{"compound": "gas-phase ion-pair formation e⁻ + MoCl2(OMe) → MoCl(OMe)⁺ + Cl⁻ + e⁻", "method": "r2SCAN-D4//ωB97X-D3(BJ)", "remark": "not checked against measurements", "thermochemical reaction threshold ΔE(0 K) [eV]": 8.02}
{"compound": "the gas-phase ion-pair formation e⁻ + SnHMe2 → SnMe2⁺ + H⁻ + e⁻", "method": "B2GP-PLYP-D3(BJ)//ωB97X-D3(BJ)", "remark": "not checked against measurements", "thermochemical reaction threshold ΔE(0 K) [eV]": 8.99}
{"compound": "gas-phase dissociative ionization e⁻ + Zr(NH2)2(NMe2) → Zr(NH2)2 + NMe2⁺ + 2 e⁻", "method": "B2GP-PLYP-D3(BJ)//ωB97X-D3(BJ)", "remark": "not checked against measurements; a ground state's spin is unsure; the ion is taken intact, though it has a lower isomer", "thermochemical reaction threshold ΔE(0 K) [eV]": 12.96}
{"compound": "the gas-phase dissociative ionization e⁻ + InFCl → InF⁺ + Cl + 2 e⁻", "method": "PBE0-D3(BJ)//ωB97X-D3(BJ)", "remark": "not checked against measurements", "thermochemical reaction threshold ΔE(0 K) [eV]": 11.71}
{"compound": "gas-phase dissociative ionization e⁻ + GaH3(NMe3) → GaH3 + NMe3⁺ + 2 e⁻", "method": "B2GP-PLYP-D3(BJ)//ωB97X-D3(BJ)", "remark": "not checked against measurements", "thermochemical reaction threshold ΔE(0 K) [eV]": 8.84}
{"compound": "the gas-phase ion-pair formation e⁻ + SiHF → SiF⁺ + H⁻ + e⁻", "method": "r2SCAN-D4//ωB97X-D3(BJ)", "remark": "not checked against measurements", "thermochemical reaction threshold ΔE(0 K) [eV]": 9.90}
{"compound": "the gas-phase ion-pair formation e⁻ + CF3COF → CF2CFO⁺ + F⁻ + e⁻", "system": "parent molecule: trifluoroacetyl fluoride", "method": "PBE0-D3(BJ)//ωB97X-D3(BJ)", "remark": "not checked against measurements", "thermochemical reaction threshold ΔE(0 K) [eV]": 11.20}
{"compound": "gas-phase dissociative electron attachment e⁻ + GaBr3(NHMe2) → GaBr3⁻ + HNMe2", "method": "B2GP-PLYP-D3(BJ)//ωB97X-D3(BJ)", "remark": "not checked against measurements", "thermochemical reaction threshold ΔE(0 K) [eV]": -0.36}
{"compound": "gas-phase dissociative electron attachment e⁻ + GeH3(OtBu) → GeH2(OtBu)⁻ + H", "method": "B2GP-PLYP-D3(BJ)//ωB97X-D3(BJ)", "remark": "not checked against measurements", "thermochemical reaction threshold ΔE(0 K) [eV]": 1.73}
{"compound": "ion-pair production in the gas phase (e + HfH2F2 → HfHF2⁺ + H⁻ + e)", "method": "r2SCAN-D4//ωB97X-D3(BJ)", "remark": "not checked against measurements", "thermochemical reaction threshold ΔE(0 K) [eV]": 10.36}
{"compound": "gas-phase dissociative ionization e⁻ + Rh(C5Me5)(C2H4) → Rh(C5Me5) + C2H4⁺ + 2 e⁻", "method": "r2SCAN-D4//ωB97X-D3(BJ)", "remark": "not checked against measurements", "thermochemical reaction threshold ΔE(0 K) [eV]": 12.45}
{"compound": "the gas-phase dissociative ionization e⁻ + GaH(NEtMe) → GaH⁺ + NEtMe + 2 e⁻", "method": "r2SCAN-D4//ωB97X-D3(BJ)", "remark": "not checked against measurements", "thermochemical reaction threshold ΔE(0 K) [eV]": 10.02}
{"compound": "gas-phase dissociative electron attachment e⁻ + ZnEt(NCO) → ZnEt + NCO⁻", "method": "r2SCAN-D4//ωB97X-D3(BJ)", "remark": "not checked against measurements", "thermochemical reaction threshold ΔE(0 K) [eV]": 1.05}
{"compound": "gas-phase negative ion formation via e⁻ + Nb(O)H3 → Nb(O)H2 + H⁻", "method": "B2GP-PLYP-D3(BJ)//ωB97X-D3(BJ)", "remark": "not checked against measurements", "thermochemical reaction threshold ΔE(0 K) [eV]": 2.37}
{"compound": "gas-phase dissociative ionization e⁻ + SiI(NMe2) → Si(NMe2) + I⁺ + 2 e⁻", "method": "PBE0-D3(BJ)//ωB97X-D3(BJ)", "remark": "not checked against measurements", "thermochemical reaction threshold ΔE(0 K) [eV]": 13.40}
{"compound": "gas-phase dissociative electron attachment e⁻ + BMe2(iPr) → BMe(iPr) + CH3⁻", "method": "r2SCAN-D4//ωB97X-D3(BJ)", "remark": "not checked against measurements", "thermochemical reaction threshold ΔE(0 K) [eV]": 4.20}
{"compound": "the gas-phase dissociative ionization e⁻ + BHMeCl → BHMe⁺ + Cl + 2 e⁻", "method": "B2GP-PLYP-D3(BJ)//ωB97X-D3(BJ)", "remark": "not checked against measurements", "thermochemical reaction threshold ΔE(0 K) [eV]": 12.22}
{"compound": "the gas-phase ion-pair formation e⁻ + Si(iBu)Cl2 → SiCl2⁻ + iBu⁺ (rearranged) + e⁻", "method": "ωB97M-V//ωB97X-D3(BJ)", "remark": "not checked against measurements", "thermochemical reaction threshold ΔE(0 K) [eV]": 7.09}
{"compound": "fragmentation of an isolated VO(NH2) molecule into VO⁻ and NH2 upon electron attachment", "method": "r2SCAN-D4//ωB97X-D3(BJ)", "remark": "not checked against measurements", "thermochemical reaction threshold ΔE(0 K) [eV]": 2.32}
{"compound": "gas-phase reaction e + CoCl2(AsH3) → AsH3⁺ + CoCl2 + 2e", "method": "B2GP-PLYP-D3(BJ)//ωB97X-D3(BJ)", "remark": "not checked against measurements", "thermochemical reaction threshold ΔE(0 K) [eV]": 10.21}
{"compound": "gas-phase dissociative electron attachment e⁻ + TaPhF4 → TaPhF3 + F⁻", "method": "ωB97M-V//ωB97X-D3(BJ)", "remark": "not checked against measurements", "thermochemical reaction threshold ΔE(0 K) [eV]": 2.78}
{"compound": "the gas-phase ion-pair formation e⁻ + NiF(dmamp) → Ni(dmamp)⁺ + F⁻ + e⁻", "system": "dmamp: 1-dimethylamino-2-methyl-2-propoxo", "method": "r2SCAN-D4//ωB97X-D3(BJ)", "remark": "not checked against measurements", "thermochemical reaction threshold ΔE(0 K) [eV]": 8.32}
{"compound": "dissociative attachment of a free electron to IrI(CO)3 (gas phase, products Ir(CO)3⁻ and I)", "method": "r2SCAN-D4//ωB97X-D3(BJ)", "remark": "not checked against measurements", "thermochemical reaction threshold ΔE(0 K) [eV]": 0.20}
{"compound": "the gas-phase dissociative electron attachment e⁻ + RuCl(OH) → RuCl + OH⁻", "method": "CCSD(T)//ωB97X-D3(BJ)", "remark": "not checked against measurements", "thermochemical reaction threshold ΔE(0 K) [eV]": 2.15}